Compound & Space group & Functional & Lowest optical phonon at the zone centre (negative if imaginary) [cm⁻¹] \\
\hline
ordered Ge$_{0.9}$Si$_{0.1}$ & No. 119 & PBE+D3 & 60.88 \\